DFT results

## a-InGaZnO4 (cooling rate 270 K/ps), Ga atom (neighbours O at 1.86, 1.90 and 1.91 Å; H at 1.67 and 2.05 Å; nearest metal Zn at 3.17 Å; 1.67 Å from the defect) at an O vacancy holding two H (charge 0; as two H on metals; the missing O was bonded to 1 In, 1 Ga and 2 Zn; nearest metals Ga at 1.8 Å, Zn at 2.0 Å, In at 2.2 Å, Zn at 2.3 Å and In at 3.6 Å)
r2SCAN meta-GGA results
remark: such values missed their lab check; a learned potential made the glass
⁷¹Ga quadrupolar coupling constant C_Q: 22.4 MHz
quadrupole asymmetry parameter η: 0.22